Simulation summary

At the r²SCAN level, L21 MnNi2Sb shows a ΔE_f of -0.20 eV/atom. At the HSE level, tetragonal Ra2SrHf2O7 (I4/mmm, No. 139) shows a ΔE_f of -3.23 eV/atom. At the HLE16 level, zinc-blende beryllium telluride shows a relative permittivity ε_r (electronic contribution, averaged over directions) of 6.271, a directionally averaged long-wavelength refractive index of 2.504 and a refractive index difference n_e − n_o of 0.000. As measured, it has an electronic permittivity of 7 (zinc blende, 298 K, infrared reflection) and a refractive index of 2.65 (at 589 nm). According to r²SCAN, orthorhombic W2Al2S5O3 (Imm2, No. 44) has a ΔE_f of -1.35 eV/atom. According to r²SCAN, rhombohedral InBP2 (R3m, No. 160) (ε_[1-100] = +1.2%, uniaxial) has a strain energy per atom of 0.853 meV/atom and a σ (uniaxial, tension positive) of 1.232 GPa. At the PET-MAD-S 1.6 (machine-learned potential) level, orthorhombic BaSnSSe (Pmm2, No. 25) (remark: without LO-TO splitting) shows an ω_max(Γ) of 214 cm⁻¹. At the WC level, tetragonal MgGa2SnN4 (I-42m, No. 121) shows a computed minimum vertical band gap of 1.170 eV. According to vdW-DF-cx, tetragonal Hf6ZrTiPd4 (I4mm, No. 107) has a density of states within about 0.4 eV of the Fermi energy of 0.705 states/eV per atom. At the r2SCAN+D3(BJ) level, orthorhombic I4BrF3 (Imm2, No. 44) shows a mean interatomic distance between fluorine and its 2 nearest neighbouring atoms of 2.190 Å. At the HSE level, tetragonal BeZn2CdTe4 (P-42m, No. 111) shows a computed E_gap of 2.28 eV. According to PET-OMat-S (machine-learned potential), monoclinic Rb2NaInI4 (P2/m, No. 10) has a ΔE_f of -1.28 eV/atom. At the SCAN+rVV10 level, CsRbAuSb (P21/m) shows a ΔE_f of -0.64 eV/atom.